{"compound": "methylated a-SiO2 representing SiOCH, with surface densities of 2.8 nm⁻² for Si-CH3 and 1.4 nm⁻² for OH", "system": "reaction C2F3O2* + H2 → CF3COOH + H* at a full inhibitor layer of CF3COOH (bound by CF3COOH + OH* → C2O2F3* + H2O; 0.7 per nm²), 1.45 nm² supercell", "method": "r2SCAN+rVV10", "remark": "one patch of a glass that a learned potential made; the slab may have a lower form", "partial charge of the reacting Si atom at the transition state from Bader analysis [e]": 3.30}
{"compound": "amorphous Si3N4 with 4.3 NH2 and 4.3 NH per nm²", "system": "reaction [C6H5O]* + MoO2Cl2 → Cl* + [C6H5O]MoO2Cl at a full inhibitor layer of phenol (bound by phenol → C6H5O* + H*; 1.7 per nm²), 1.16 nm² cell", "method": "r2SCAN+rVV10", "remark": "one patch of a glass that a learned potential made; the slab has a lower form", "partial charge of the reacting Si atom at the transition state from Bader analysis [e]": 3.11, "partial charge of the reacting O atom at the transition state from Bader analysis [e]": -1.35, "partial charge of the reacting Mo atom at the transition state from Bader analysis [e]": 2.53, "partial charge of the reacting Cl atom at the transition state from Bader analysis [e]": -0.73}